Simulation summary

LaAgGa2 [Cmcm] (no spin) was studied in r2SCAN+rVV10, where its density equals 7.28 g/cc, its E_coh per atom equals 3.90 eV/atom and its total DOS at the Fermi energy equals 0.546 per eV per atom.

cobalt hafnium telluride (CoHf3Te6) [R-3] was studied in DFT-r2SCAN, where its density equals 8.34 g/cc, its formation energy with respect to competing phases equals 98 meV per atom, its E_coh per atom equals 4.54 eV/atom and its total DOS at the Fermi energy equals 0.35 per eV per atom.

Within DFT-r2SCAN, intermetallic LiTc [P-6m2] (no spin) is found to have a density of 5.68 g/cc, an E_coh per atom of 3.76 eV/atom and a total DOS at the Fermi energy of 0.80 per eV per atom.

Within r2SCAN+D4, NO3I [P-1] is found to have a density of 3.38 g/cc.

Within DFT-r2SCAN, lanthanum scandium selenide (LaScSe3) [Pnma] is found to have a density of 5.66 g/cc, a formation energy with respect to competing phases of 31 meV per atom and an E_coh per atom of 5.26 eV/atom.

Within DFT-r2SCAN, potassium scandium tungsten oxide (KScW2O8) [C2/m] is found to have a density of 6.52 g/cc, a formation energy with respect to competing phases of 60 meV per atom and an E_coh per atom of 6.27 eV/atom.

Within r2SCAN+rVV10, La4N2S3 [Pnnm] is found to have a density of 5.38 g/cc, a formation energy with respect to competing phases of -43 meV per atom and an E_coh per atom of 6.21 eV/atom.

Within DFT-r2SCAN, IrAsP [P21/c] is found to have a density of 10.02 g/cc, a formation energy with respect to competing phases of -26 meV per atom and an E_coh per atom of 5.18 eV/atom.

Within r2SCAN+U, cobalt hafnium fluoride (CoHfF6) [P312] is found to have a density of 5.42 g/cc and a formation energy with respect to competing phases of 27 meV per atom.

Within DFT-r2SCAN, intermetallic MnFeIr [I4mm] is found to have a density of 12.33 g/cc, a formation energy with respect to competing phases of 147 meV per atom, an E_coh per atom of 5.18 eV/atom and a total DOS at the Fermi energy of 0.59 per eV per atom.

Within DFT-r2SCAN, AgMnSnS4 [Imma] is found to have a density of 4.63 g/cc, a formation energy with respect to competing phases of -2 meV per atom and an E_coh per atom of 3.61 eV/atom.

Within DFT-r2SCAN, lutetium thallium hydride (LuTlH3) [Pm-3m] is found to have a density of 9.35 g/cc, an E_coh per atom of 2.06 eV/atom and a total DOS at the Fermi energy of 0.427 per eV per atom.